Task: estimate the GW (G₀W₀@PBEsol) result for rutile TiO2.
Answer: calculated smallest valence-to-conduction band gap at the same k-point 3.265 eV
In experiments on TiO2 (P42/mnm), the smallest direct gap is 3.2 eV (rutile).

Q: What does PBEsol give for BaPbZr2O6 (space group Pm)?
A: The CBM effective mass is 0.70 m₀.

Task: estimate the Tersoff (force field) result for orthorhombic Ge3Si5 (space group Amm2, #38) (biaxially strained by +3% in the (001) plane).
Answer: V/N 21.6 Å^3/atom

Task: estimate the GFN1-xTB (tight binding) result for tetragonal SiSn (space group I-4m2, #119).
Answer: V/N 18.9 Å^3/atom

Q: What does PBE+D3(BJ) give for TiSn2S4Se2 (space group P-3m1) (+0.8% biaxial strain in the (0001) plane) (remark: doubtful: the gap is so narrow that the bands may be inverted)?
A: The CBM effective mass is 0.45 m₀.

Q: What does PBEsol give for tetragonal Ba2TiPbO6 (space group P4/mmm, #123) (remark: doubtful: it includes the strain energy of another functional's geometry)?
A: The heat of formation is -2.46 eV per atom.

Task: estimate the revPBE result for tetragonal TaNbCN (space group P4/mmm, #123) (remark: doubtful: it includes the strain energy of another functional's geometry).
Answer: heat of formation -0.81 eV per atom

Q: What does r²SCAN give for brannerite-type ZnV2O6 (space group C2/m) (-2.4% uniaxial strain along [010])?
A: The hole effective mass mh* harmonically averaged over directions is 1.314 m₀.